Crystal & Space group & Theory & Energy above hull [meV/atom] & Density [g/cm³] \\
\hline
Na$_5$FeF$_8$ & Cmmm, #65 & r²SCAN+U & 39 & 2.73 \\